DFT results

loss of one H atom from adsorbed CH2C(CH)O to the Al/Ru-terminated RuAl(110) surface, leaving CH2C(C)O* and H* / harmonic transition-state theory on RPBE//rev-vdW-DF2 / base-10 logarithm of the forward reaction rate constant in s⁻¹ at 200 °C: 5.9 / base-10 logarithm of the forward reaction rate constant in s⁻¹ at 300 °C: 7.2 / base-10 logarithm of the forward reaction rate constant in s⁻¹ at 400 °C: 8.1 / log10 of the reverse reaction rate per site in s⁻¹ at unit coverages and 300 °C: 6.6
reaction Ir(MeCp)(cod)* + O* → Ir(cyclo[C(CH2)CHCHCHCH])(cod)* + OH* on Ir(111) precovered with 5.0 O per nm², 1.61 nm² cell, cod: 1,5-cyclooctadiene / harmonic transition-state theory on RPBE//rev-vdW-DF2 (remark: may be too fast, as any rise to the separated fragments isn't counted) / lg(k_f/s⁻¹) at 200 °C, site-normalised, unit coverages: -0.6 / lg(k_f/s⁻¹) at 300 °C, site-normalised, unit coverages: 1.7 / lg(k_f/s⁻¹) at 400 °C, site-normalised, unit coverages: 3.4
reaction SiC(CH3)(NCH3)2* → Me-amd* + Si* on Ni/Si-terminated NiSi(010) (axes b < a < c), Me-amd: N,N'-dimethylacetamidinate / harmonic transition-state theory on rev-vdW-DF2 (remark: this method missed its lab check on barriers; the surface itself rearranges; a pose that displaces a surface atom is lower) / base-10 logarithm of the forward reaction rate constant in s⁻¹ at 200 °C: 10.6 / base-10 logarithm of the forward reaction rate constant in s⁻¹ at 300 °C: 11.0 / base-10 logarithm of the forward reaction rate constant in s⁻¹ at 400 °C: 11.4
dissociation of adsorbed CH3CH(CH3)OH into adsorbed CH3CH(CH2)OH and H on O-precovered Mo(110) (10.7 O atoms per nm²), lateral cell area: 1.12 nm² / harmonic transition-state theory on rev-vdW-DF2 (remark: this method missed its lab check on clean surfaces' barriers; the layer has a lower arrangement that the search missed; the barrier may be too high, as the path starts above the reactants' lowest state; may be too fast, as any rise to the separated fragments isn't counted) / base-10 logarithm of the forward reaction rate constant in s⁻¹ at 200 °C: -1.8 / base-10 logarithm of the forward reaction rate constant in s⁻¹ at 300 °C: 0.6 / base-10 logarithm of the forward reaction rate constant in s⁻¹ at 400 °C: 2.3